Computed values

* alpha-Al$_2$O$_3$, hydrogen-for-oxygen substitution, charge state -1, H relaxed off-center, resembling an interstitial–vacancy pair: PBEsol (partly with r²SCAN force constants) + T-matrix (remark: not checked against measurements; the defect's scattering is probably a little low; a weak resonance can come from the cell's size) resonance frequency for phonon scattering 3.7 THz
* gas-phase dissociative electron attachment e⁻ + MeCHO → CH3CO + H⁻, parent molecule: acetaldehyde: CCSD(T)//ωB97X-D3(BJ) (remark: not checked against measurements) thermochemical onset at 0 K 3.05 eV
* dissociative electron attachment to gas-phase RuH(CO)$_4$ yielding Ru(CO)$_4$⁻ + H: ωB97M-V//ωB97X-D3(BJ) (remark: not checked against measurements; far from the other functionals) thermochemical onset at 0 K 0.73 eV
* Fe substituting for Hf in free-standing monolayer 1T-HfS$_2$: r²SCAN+rVV10 stable charge state at midgap Fermi level -1 e
* O-vacancy defect near the SiO$_2$/Si(001) interface, structure 2, 5.0 Å into the amorphous SiO2 from interface 1, total charge +1, reaction: Si-H-Si → Si-Si + H on a nearby anion: HISS (remark: one path at one site in one model; not checked against measurements) E$_{TS}$ − E$_{IS}$ 2.67 eV
* reaction Ni(iPr-amd)* + H* → Ni* + HiPr-amd* on Al/Ni-terminated NiAl(110), HiPr-amd: N,N'-diisopropylacetamidine, iPr-amd: N,N'-diisopropylacetamidinate: optB88-vdW//rev-vdW-DF2 (remark: this method puts whole depositions too far uphill) energy change of the surface reaction, each species adsorbed on its own 0.43 eV
* the reaction CF2O* → CF2* + O* on Mo(110): r²SCAN+rVV10//rev-vdW-DF2 (remark: the same calculation in rev-vdW-DF2 missed its lab check) activation energy (E$_a$) relative to the adsorbed reactant state 0.15 eV, apparent activation energy relative to the gas-phase reactant -1.52 eV
* the gas-phase reaction WCl5 + Si(O)(OSiH3)2 → W(OSiCl(OSiH3)2)Cl4, second reactant: a molecular model of a silanone, which is an Si=O; surface modeled: silica: PBE0-D3(BJ)//ωB97X-D3(BJ) (remark: not checked against measurements; strong spin-orbit coupling is left out) Δ$_r$H(298 K) -327.3 kJ mol⁻¹
* amorphous HfO$_2$/amorphous InGa$_3$Zn$_2$O$_8$ heterostructure, Ga atom (bonded to 4 O at 1.82 to 1.95 Å; 2.5 Å from the defect's centre; 5.1 Å into the amorphous InGa3Zn2O8 from the interface) at an O vacancy (charge +2; 4.1 Å into the amorphous InGa3Zn2O8 from the interface) in a stack: r²SCAN ΔSCF on HSE06 geometries (remark: atoms' shifts narrowly missed their lab check; one small model of the interface; includes a wider rearrangement of the stack; atoms move off their sites) ΔE$_B$(Ga 2p) relative to the same atom in the defect-free system 0.69 eV
* MoOCl$_2$(OH)$_2$(H$_2$O)⁻ (aq), distorted octahedral geometry, doublet spin state: ωB97M-V/SMD//B3LYP-D4 with no outer waters spin population at the Mo center 0.98
* cluster of 3 Ir atoms on the bare MgO(100) surface, most favorable adsorption geometry found, cluster unreacted with the surface: rev-vdW-DF2 (remark: the same calculation in r2SCAN+rVV10 missed its lab check) binding energy per atom relative to isolated adatoms (positive = bound) 1.99 eV, adatom detachment energy (one atom, final state an isolated adatom) 3.38 eV, E$_f$/atom, referenced to the bulk metal 3.54 eV, cohesive energy per atom of the adsorbed cluster, including its bonding to the surface, vs. free atoms (positive = bound) 4.17 eV
* Ir [#225], freestanding (110) thin film (t = 0.68 nm), 5 atomic layers thick, top surface covered by an ordered nitrogen overlayer at 9.5 atoms nm⁻², T = 300 K, current ∥ [1$\bar{1}$0]: PBEsol + non-self-consistent spin-orbit coupling on rescaled r²SCAN geometries (remark: not checked against measurements) ballistic conductance per unit width at E − E$_F$ = -0.2 eV 11.0 G₀/nm, ballistic conductance per unit width at E − E$_F$ = -0.1 eV 11.5 G₀/nm, ballistic conductance per unit width at E − E$_F$ = +0.1 eV 11.3 G₀/nm, ballistic conductance per unit width at E − E$_F$ = +0.2 eV 11.1 G₀/nm